formula; symmetry; case; method; Voronoi atomic spin population ρ [electrons]; l = 0 projected spin population in the atom's PAW sphere [electrons]; PAW-sphere p spin population of the atom [electrons]; integrated d spin density inside the atomic PAW sphere [electrons]
zinc blende SiGe; F-43m, No. 216; cobalt incorporated on the silicon sublattice (Co(Si)), an ordered alloy, charge -1, spin 1, about Cs symmetry, nucleus: Si with 4 Ge at 2.39 to 2.41 Å, 3.92 Å from the atom with the most spin, mean of 2 alike; HSE06; 0.015; 0.002; 0.003; 0.001